Within r2SCAN, the Co-Ni compound CoNi₃ in Pmm2, orthorhombic is found to have a μ_0M_s of 1.13 T and a spin polarization at EF of -79 %. Experiment gives Co0.25Ni0.75 (alloy, Fm-3m) a saturation moment per atom of 0.89 μB. Within r²SCAN+U, Fe₅Si₃O₁₂ in Cc, monoclinic is found to have an elastic stiffness constant C44 of 77.0 GPa, an elastic stiffness constant C55 of 62.1 GPa, an elastic stiffness constant C66 of 61.4 GPa, an elastic stiffness constant C15 of 1.2 GPa, an elastic stiffness constant C25 of 1.0 GPa and an elastic stiffness constant C35 of 2.0 GPa. Within r2SCAN, hafnium platinum arsenide (Hf₂PtAs) in P2₁/m, monoclinic is found to have a N(EF) of 0.38 per eV per atom. Mg5In6Sn in Immm was studied in r2SCAN, where its intensity reflection coefficient at 450 nm equals 86 %, its intensity reflection coefficient at 550 nm equals 86 %, its intensity reflection coefficient at 633 nm equals 86 % and its intensity reflection coefficient at 650 nm equals 87 %. manganese scandium plutonium oxide (MnSc₂PuO₈) in Cmmm, orthorhombic was studied in r2SCAN, where its magnetic moment per atom equals 0.42 μ_B/atom. the La-Zr-Pd compound La₂ZrPd₉ in P4/mmm, tetragonal was studied in r2SCAN, where its interband imaginary permittivity ε″ at 3 eV equals 19 and its interband imaginary permittivity ε″ at 5 eV equals 12. zirconium iron silicide (ZrFe₂Si₂) in I4/mmm, tetragonal was studied in r2SCAN, where its Drude plasma frequency equals 2.75 eV, its root-mean-square Fermi velocity equals 3.92 ×10⁵ m/s, its λ × ρ0 equals 27.3 ×10⁻¹⁶ Ω m², its minimum plasma frequency equals 2.59 eV, its highest plasma frequency ωp in any direction equals 2.83 eV and its product of bulk resistivity and mean free path (ρ0λ) along the optimal axis equals 25.2 ×10⁻¹⁶ Ω m². Within r2SCAN, barium aluminum silicide (Ba₂AlSi) in Amm2, orthorhombic is found to have a N(EF) of 0.36 per eV per atom.